formula & case & functional & remark & result \\
\hline
interstitial O near the interface of SiO$_2$ on the polar faces of 4H-SiC & 3.1 Å into the amorphous SiO2 from interface 1, the Si face, (0001), of 4H-SiC against SiO2, bonded to 1 O + 1 Si at charge 0, bonded to 2 Si at charge -2 & HSE06 hybrid DFT & one site in one model; this method missed its lab check & transition level above valence band of 4H-SiC (0/-2) 1.40 eV; transition level below conduction band of 4H-SiC (0/-2) 1.73 eV; transition level above valence band of amorphous SiO2 (0/-2) 3.70 eV; transition level below conduction band of amorphous SiO2 (0/-2) 3.78 eV \\
interstitial C defect in the near-interface region of an Al$_2$O$_3$/4H-SiC(0001) stack & Al$_2$O$_3$/4H-SiC(000$\bar{1}$) C-face interface 2, 0.6 Å into the amorphous Al$_2$O$_3$, neighbours 1 C, 1 O at q = +2 and 1 Al, 1 C, 1 O at q = -4 & r2SCAN meta-GGA & one site in one model; includes a wider rearrangement of the stack; not converged with the cell's size; the same calculation in HSE06 missed its lab check & transition level above valence band of 4H-SiC (0/-4) 1.44 eV \\